{"compound": "FeCoSi", "space_group": "Imm2", "method": "r2SCAN", "volume per atom [Å³/atom]": 10.7}
{"compound": "Al3Nb5B", "space_group": "#193", "system": "temperature: 2400", "method": "PET-MAD, by classical dynamics at 300 K", "αL(300 K) from MD with a universal MLIP [ppm/K]": 8.8}